DFT results

compound & symmetry & functional & result \\
\hline
intermetallic Sc₂IrCuIn₄ & Amm2 & DFT (r2SCAN) & lightness (L*) 75; CIE a* 2; b* (CIELAB color) 0.00; CIE 1976 a,b chroma 2 \\
magnesium cadmium zinc telluride Mg₂CdZn₂Te₅ & I4̄m2 & GW (G0W0@r2SCAN) & calculated E_g 2.70 eV \\
intermetallic Li₂AgAl₂ & R3̄m & DFT (r2SCAN) & 4d orbital population per Ag atom (occupied states) 9.7; normalized first moment of the occupied Ag 4d projected density of states about E_F -6.06 eV; 3p orbital population per Al atom (occupied states) 2.7; normalized first moment of the occupied Al 3p projected density of states about E_F -3.07 eV \\
intermetallic Pt₂CuZn₅ & I4/mmm & DFT (r2SCAN) & formation energy per atom -0.32 eV/atom \\